Calculated properties

Formula; Symmetry; System; Theory; Remark; Result
P-adsorbed RhSi(011) (MnP-type, Si-terminated, axes b < a < c); -; 1.58 nm² cell; rev-vdW-DF2; not checked against measurements; "adsorbate formation energy averaged over the layer, 0.6 nm⁻², with chemical potentials set by PH₃(g) and H₂(g) -0.87 eV; adsorbate formation energy averaged over the layer, 2.5 nm⁻², with chemical potentials set by PH₃(g) and H₂(g) -0.90 eV; adsorbate formation energy averaged over the layer, 7.6 nm⁻², with chemical potentials set by PH₃(g) and H₂(g) -0.73 eV; adsorbate formation energy averaged over the layer, 10.1 nm⁻², with chemical potentials set by PH₃(g) and H₂(g) -0.73 eV; adsorbate formation energy averaged over the layer, 12.6 nm⁻², with chemical potentials set by PH₃(g) and H₂(g) -0.66 eV; adsorbate formation energy averaged over the layer, 13.9 nm⁻², with chemical potentials set by PH₃(g) and H₂(g) -0.62 eV"
amorphous indium gallium zinc oxide with an atomic ratio of In:Ga:Zn = 1:3:6; -; "O atom (bonded to 1 In and 3 Zn; 3.13 Å from the defect) at an O vacancy holding one H (charge -1; as H on metal; the missing O was bonded to 1 Ga and 3 Zn; nearest metals Ga at 1.8 Å, Zn at 1.9 Å, Zn at 2.2 Å, Zn at 2.6 Å and Zn at 3.3 Å)"; HSE06 on r²SCAN geometries; "such values missed their lab check; a learned potential made the glass; metals trap two of the electrons, and in HSE06 such forms are almost never as stable as charge +1"; C_Q (e²qQ/h) of ¹⁷O -2.35 MHz
the gas-phase dissociation Si(iPr)Cl3⁺ → SiCl3 + iPr⁺; -; -; ωB97M-V//ωB97X-D3(BJ); not checked against measurements; 0 K dissociation energy 1.31 eV
gaseous Al(PH3); -; name: (phosphine)aluminium; binary-encounter-Bethe (BEB) theory on Hartree-Fock orbitals with an ωB97M-V threshold; not checked against measurements; "total electron ionization cross section at 8 eV 1.60 Å²; total electron ionization cross section at 10 eV 3.11 Å²; total electron ionization cross section at 12 eV 4.37 Å²; total electron ionization cross section at 15 eV 5.82 Å²; total electron ionization cross section at 20 eV 7.94 Å²; total electron ionization cross section at 30 eV 9.95 Å²"
bare Si(100), with buckled dimers (p(2×2)); -; O atom (bonded to C) of intact adsorbed CO2, coverage 0.85 per nm²; r²SCAN ΔSCF on r²SCAN+rVV10 geometries; "not checked against measurements; less sure, as electrons probably drifted into a level that the hole pulls down"; "E_B(O 1s) − E_B(O 1s, O bonded to C in CO₂ gas) -5.32 eV; final-state component ΔE_final of the O 1s shift from O bonded to C in CO₂ gas -3.35 eV"
gaseous Mg(NHMe)2; -; name: bis(methylamido)magnesium; ωB97M-V without VV10//ωB97X-D3(BJ); -; dipole moment 0.45 D
zinc-blende SiGe; F-43m; H migration by the interstitial mechanism, an ordered alloy, path: the lowest for long-range travel, charge +1; DFT-r2SCAN; not checked against measurements; "migration barrier at a hydrostatic volumetric strain of -1.5% 0.584 eV; migration barrier at a hydrostatic volumetric strain of +1.5% 0.671 eV; diffusion barrier with -2% equibiaxial strain applied in the (001) plane (most favourable orientation) 0.541 eV; diffusion barrier with +2% equibiaxial strain applied in the (001) plane (most favourable orientation) 0.684 eV; minimum hopping barrier among orientations at ε = -1% under uniaxial stress σ ∥ [110] 0.617 eV; minimum hopping barrier among orientations at ε = +1% under uniaxial stress σ ∥ [110] 0.648 eV"
Ni(acac)2 adsorbed on hydroxylated α-Al2O3(0001), with 15.3 bridging OH per nm²; -; coverage 0.73 per nm², intact; r²SCAN+rVV10; not checked against measurements; E_ads (negative for stable adsorption) -1.69 eV
borosilicate glass with four B to 15 Si (modelled as Si30B8O72); -; one Ar atom; r²SCAN on r²SCAN+rVV10 geometries; "not checked against measurements; the glass is a bond-switching model"; solution energy at the most stable site (relative to the free gas, negative if bound, median of 5 cells) -0.08 eV
gas-phase dissociative electron attachment e⁻ + InMe(OEt) → In(OEt)⁻ + CH3; -; -; CCSD(T)//ωB97X-D3(BJ); not checked against measurements; thermodynamic threshold (T = 0 K) 0.41 eV
reaction Al(CH₃)I* → AlI* + CH₃* on Al-terminated γ-TiAl(110); -; -; harmonic transition-state theory on optB88-vdW//rev-vdW-DF2; the same calculation in rev-vdW-DF2 missed its lab check on barriers; "log10 of the forward rate constant in s⁻¹ at 200 °C 8.1; log10 of the forward rate constant in s⁻¹ at 300 °C 8.8; log10 of the forward rate constant in s⁻¹ at 400 °C 9.3; log10 k_b (s⁻¹ per site, unit coverages) at 300 °C 11.1"
the gas-phase dissociative electron attachment e⁻ + LaBr2(NH2) → LaBr(NH2)⁻ + Br; -; -; CCSD(T)//ωB97X-D3(BJ); not checked against measurements; thermodynamic threshold (T = 0 K) 3.54 eV
gas-phase reaction MoEt4 → MoHEt3 + C2H4; -; -; r²SCAN-D4//PBE0-D3(BJ); not checked against measurements; enthalpy of activation, ΔH‡, at T = 298 K for one step 145.6 kJ mol⁻¹
YF3(010); -; ligand transfer F* + SiHCl(CH3)2 → Cl* + SiHF(CH3)2, which hands Cl to a top Y atom (originally bonded to 8 F), 1.66 nm² cell; r²SCAN+rVV10; not checked against measurements; "reactant adsorption energy before reaction (negative means binding) -0.62 eV; reaction energy from the separated reactants to the separated products -0.27 eV; E(adsorbed products) − E(separated reactants) -1.05 eV; E_des of the gaseous product 0.78 eV"
gas-phase dissociative electron attachment e⁻ + GaMe(O2CH) → Ga(O2CH) + CH3⁻; -; -; r²SCAN-D4//ωB97X-D3(BJ); not checked against measurements; thermodynamic threshold (T = 0 K) 1.22 eV
zincblende indium monophosphide; F4̄3m; F in an interstitial position; r²SCAN+rVV10 with HSE06 band edges; a lower state may be missing; "transition level ε(−1/+1) measured from the VBM 0.15 eV; transition level ε(−1/+1) measured down from the CBM 1.27 eV"
gaseous GeH3(CF3); -; name: (trifluoromethyl)germane; PBE0-D3(BJ)//ωB97X-D3(BJ); not checked against measurements; "ionization energy without geometry relaxation 11.70 eV; adiabatic ionization potential 10.28 eV"
Pca2_1 ZrO₂ (001) slab in vacuum (6 cation layers); -; polar axis c, with 1 × (O replaced by NH) on each face per 27 Å² cell, faces named by its polarization as cut; HSE06 on r²SCAN+rVV10 geometries; "not checked against measurements; the film left that phase as it relaxed, and what it became depends on the search; rough, as the bare film leaves this phase"; E(products) − E(reactants) per O replaced by NH when the bare slab reacts with NH₃ and liberates H₂O 0.810 eV
reaction ring-C6* → chain-C6* on Al-terminated θ-CuAl2(001); -; chain-C6: a chain of bare carbon atoms, ring-C6: a ring of bare carbon atoms; RPBE//rev-vdW-DF2; "not checked against measurements; the surface itself rearranges"; reaction energy with each species adsorbed separately -1.22 eV
pair of neutral Pd and Au atoms in vacuum; -; lowest electronic state found, relative to the separate atoms; scalar-relativistic ωB97M-V; not checked against measurements; "potential energy of interaction with the atoms 1.5 Å apart 31.44 eV; potential energy of interaction with the atoms 1.6 Å apart 19.82 eV; potential energy of interaction with the atoms 1.8 Å apart 7.014 eV; potential energy of interaction with the atoms 2 Å apart 1.591 eV; potential energy of interaction with the atoms 2.2 Å apart -0.535 eV; potential energy of interaction with the atoms 2.4 Å apart -1.203 eV"
process HF + SiH₂F₂ → SiHF₃ + H₂ in the aqueous phase; -; undissociated molecules at 1 mol/L in pure water, no explicit solvent; ωB97M-V/C-PCM//B3LYP-D4; checked against only a few measurements; Gibbs free energy change for the reaction at 25 °C -122.2 kJ mol⁻¹
Ru(0001) (clean surface); -; "reaction [C6H15O3Si]* + Hf(OtBu)4 → OtBu* + [C6H15O3Si]Hf(OtBu)3* (Hf(OtBu)4 = tetrakis(tert-butoxo)hafnium) at a full inhibitor layer of trimethoxy(propyl)silane (bound by Si(nPr)(OMe)3 → SiC6H15O3* + ½ H2; 1.9 per nm²), 1.57 nm² cell"; rev-vdW-DF2//r²SCAN+rVV10; "not checked against measurements; a structure isn't fully relaxed; from a constrained structure, not a true saddle"; "TS energy relative to separated reactants 2.36 eV; barrier height measured from the adsorbed state 3.18 eV"
epsilon1-Cu3Ge; Pmmn; with the a axis shorter than b; r²SCAN with spin–orbit coupling; not checked against measurements; "ballistic conductance per unit area across the (111) plane 0.792 ×10¹⁵ S/m²; ballistic conductance per area, mean over all planes 0.784 ×10¹⁵ S/m²"
HF-promoted Si–N hydrolysis of the silicon nitride model cluster Si(NHSiH₃)₂F-NHSiH₃ in water; -; 3 further explicit waters, etchant at 1 mol/L, associative path; ωB97M-V/SMD//B3LYP-D4; "this method missed its lab check; ωB97M-V's Si-N barriers are far below those from measured etch rates"; "gas-phase electronic contribution to ΔG‡ at 25 °C 99.9 kJ mol⁻¹; continuum solvation contribution to ΔG‡ at 25 °C -16.6 kJ mol⁻¹; zero-point component ΔE_ZPE of the Gibbs activation energy at 25 °C -20.7 kJ mol⁻¹; thermal enthalpy component of the free energy barrier at 25 °C -2.6 kJ mol⁻¹; entropy term (-TΔS) of the free energy barrier at 25 °C 4.7 kJ mol⁻¹"
polar orthorhombic (Pca21) Hf0.5Zr0.5O2 with Gd on 6.25% of the cation sites and compensating vacancies on 1.56% of the O sites; -; (001) film at +3% biaxial strain, one quasi-random Hf15Zr15Gd2O63 cell, uniform polarization reversal with oxygen crossing the cation planes, through Pbcm; HSE06 on r²SCAN+rVV10 geometries; 4f levels left out; calculated E_gap (at the transition state) 4.53 eV
the reaction MoO2I* → MoO2* + I* on Si-terminated tetragonal MoSi2(112); -; -; harmonic transition-state theory on RPBE//rev-vdW-DF2; the surface itself rearranges; "log10 of the forward rate constant in s⁻¹ at 200 °C 12.0; log10 of the forward rate constant in s⁻¹ at 300 °C 12.0; log10 of the forward rate constant in s⁻¹ at 400 °C 12.1; log10 k_b (s⁻¹ per site, unit coverages) at 300 °C 9.6"
gas-phase DEA reaction CH₃CHF₂ + e⁻ → CH₃CF₂ + H⁻; -; parent molecule: 1,1-difluoroethane; PBE0-D3(BJ)//ωB97X-D3(BJ); not checked against measurements; thermodynamic threshold (T = 0 K) 3.49 eV
gaseous P(vinyl); -; name: vinylphosphorus; CCSD(T)//ωB97X-D3(BJ); not checked against measurements; "ionization energy without geometry relaxation 9.68 eV; AIE (cation rearranges) 8.85 eV; adiabatic electron affinity (rearranged anion) 0.72 eV; vertical detachment energy of the rearranged anion 1.09 eV"
a Si dangling bond (backed by three Si) near the interface of Al-doped HfO2/SiO2 on Si(001); -; 0.7 Å into the Si from interface 1, the upper (001) face of Si against SiO2; DFT-r2SCAN; "one site in one model; the same calculation in HSE06 failed its lab check"; Hubbard U of the defect level, U_eff, with q = 0 as the middle charge state 0.75 eV
cubic diamond (carbon); -; substitutional Na impurity, neutral, 3 unpaired electrons, 1e20 defects/cm³; HSE06 (partly with r²SCAN force constants) + T-matrix and Boltzmann transport; "the same calculation in r2SCAN missed its lab check; leaves out scattering by the defect's spin or reorientation; from a small supercell, whose images affect the defect strongly; rough, as an atom is too loosely held to be harmonic"; "phonon thermal conductivity at 300 K with the defect's mass mismatch but unchanged force constants 1460 W m-1 K-1; κ_L (300 K, defect IFC perturbation only) 579 W m-1 K-1"
V_O near the a-HfO₂/a-InGa₃Zn₂O₈ interface; -; 0.7 Å into the amorphous InGa3Zn2O8 from interface 1, total charge 0, reaction: the O vacancy + H2 → 2 H on its cations; DFT-r2SCAN; "one path at one site in one model; an end point may not be fully relaxed; more than one step, with one saddle converged; the products have a lower arrangement; not checked against measurements"; E_TS − E_FS 0.41 eV
wurtzite Al₀.₆₇Sc₀.₃₃N with Be on 8.33% of the cation sites and O on 8.33% of the anion sites; -; stress-free, one quasi-random Al28Sc16Be4N44O4 cell, single domain; DFT (LDA); "the same calculation in r2SCAN+rVV10 missed its lab check; uncertain, as one strain is very soft; functionals disagree widely"; d33 45.0 pm/V